Computed values

## InGaZnO₄ with an amorphous structure, O atom (neighbours Ga at 1.84 Å (which has 3 O), In at 2.14 Å (6 O), In at 2.28 Å (6 O); 2.87 Å from the defect) at an O vacancy (charge +1; the missing O was bonded to 2 Ga and 1 Zn; nearest metals Ga at 1.8 Å, Ga at 1.8 Å, Zn at 2.4 Å, Ga at 3.9 Å and In at 3.9 Å)
HSE06 on r2SCAN geometries results
remark: a learned potential made the glass; this form is never the stable one in HSE06
s-projected atomic spin population (PAW sphere): 0.004 electrons
p-projected spin density integrated over the atomic PAW sphere: 0.073 electrons

## amorphous multicomponent oxide with In, Ga and Zn cations in a mole ratio of 1:2:1, Ga atom (neighbours O at 1.84, 1.91, 1.91 and 1.92 Å; nearest metal In at 3.06 Å; 4.52 Å from the defect) at an O vacancy (charge +1; the missing O was bonded to 1 In, 1 Ga and 1 Zn; nearest metals In at 1.9 Å, Zn at 2.0 Å, Ga at 2.7 Å, Zn at 3.4 Å and Ga at 3.5 Å)
r²SCAN results
remark: a learned potential made the glass; it may ionize in a larger cell; this form is never the stable one in HSE06
s-projected atomic spin population (PAW sphere): 0.004 electrons
p-projected spin density integrated over the atomic PAW sphere: 0.001 electrons
d component of the site-projected spin magnetisation (PAW sphere): 0.001 electrons

## a-Ga-Zn-O (cation ratio Ga:Zn = 1:1), O atom (neighbours Ga at 1.80 Å (which has 4 O), Ga at 1.86 Å (4 O), Zn at 2.00 Å (4 O); 2.24 Å from the defect) at an O vacancy (charge +1; the missing O was bonded to 1 Ga and 2 Zn; nearest metals Zn at 1.6 Å, Zn at 2.0 Å, Ga at 2.8 Å, Ga at 3.2 Å and Ga at 3.4 Å)
r²SCAN results
remark: a learned potential made the glass; this form is never the stable one in HSE06
s-projected atomic spin population (PAW sphere): 0.006 electrons
p-projected spin density integrated over the atomic PAW sphere: 0.035 electrons

## amorphous multicomponent oxide with In, Ga and Zn cations in a mole ratio of 1:3:2, Ga atom (neighbours O at 1.83, 1.86, 1.98 and 2.01 Å; nearest metal Ga at 2.77 Å; 1.79 Å from the defect) at an O vacancy (charge +1; the missing O was bonded to 1 In and 2 Ga; nearest metals Ga at 1.8 Å, Ga at 1.8 Å, In at 2.5 Å, Ga at 3.0 Å and Zn at 3.2 Å)
LAK on r2SCAN geometries results
remark: a learned potential made the glass; this form is never the stable one in HSE06
s-projected atomic spin population (PAW sphere): 0.034 electrons
p-projected spin density integrated over the atomic PAW sphere: 0.064 electrons
d component of the site-projected spin magnetisation (PAW sphere): 0.018 electrons

## amorphous multicomponent oxide with In, Ga and Zn cations in a mole ratio of 1:1:2, In atom (neighbours O at 2.06, 2.14, 2.16, 2.21 and 2.26 Å; nearest metal Zn at 3.03 Å; 2.11 Å from the defect) at an O vacancy (charge +1; the missing O was bonded to 1 In, 1 Ga and 2 Zn; nearest metals Zn at 1.8 Å, Zn at 2.1 Å, In at 2.1 Å, Ga at 2.4 Å and Zn at 3.5 Å)
r²SCAN results
remark: a learned potential made the glass; it may ionize in a larger cell; this form is never the stable one in HSE06
s-projected atomic spin population (PAW sphere): 0.008 electrons
p-projected spin density integrated over the atomic PAW sphere: 0.005 electrons
d component of the site-projected spin magnetisation (PAW sphere): 0.001 electrons